Calculated properties

Crystal; Symmetry; Functional; Result; experiment
BiLi2Rb; Fm-3m, cubic; HSE06; calculated E_g (direct) 1.11 eV; -
wurtzite aluminum phosphide; -; HSE06; calculated E_g (direct) 3.22 eV; AlP (F-43m): smallest direct gap = 3.6 eV (298 K)
Ag2Rb2SiTe4; Ibam, orthorhombic; HSE06; calculated E_g (direct) 1.74 eV; -
BrCs2N3; P4/mbm, tetragonal; HSE06; calculated E_g (direct) 5.27 eV; -
F8GeSc2; Imm2, orthorhombic; HSE06; calculated E_g (direct) 5.81 eV; -
As2TeSe2; Cm; HSE06+D3; "calculated E_g (direct) 0.99 eV; crystal density 5.68 g cm⁻³; energy relative to competing phases 69 meV/atom"; -
Ba2MnSbO6; I4/mmm; HSE06; calculated E_g (direct) 2.44 eV; -
F4LiMn; P21/c, monoclinic; HSE06; calculated E_g (direct) 4.24 eV; -